According to DFT-PBE, monoclinic MnFeAs$_2$O$_6$ (Cm, monoclinic) (+1% biaxial strain in the (001) plane, other dimensions held) has a total magnetic moment per atom of 0.84 μB per atom. At the DFT-PBEsol level, SbInNi2O6 (R3) (+1% biaxial strain in the (0001) plane) shows a total magnetic moment per atom of 0.00 μB per atom.